DFT results

* C (space group Fd-3m), Ga_{C} center, charge state +1, S = 1, approximately C_3v symmetry: hybrid DFT (HSE06) (remark: such values missed their lab check; probably depends on the cell's size; not corrected for spin contamination) D_SS 1323 MHz, magnitude of the spin-spin contribution to the fine-structure parameter E 0.00 MHz
* wurtzite BeO, V_{Be} center, spin state with total moment 1 μB for defect charge -1 and 0 μB for defect charge -2: DFT (r2SCAN) (remark: such values missed their lab check) emission FWHM at 0 K for electron capture in charge state -1 0.68 eV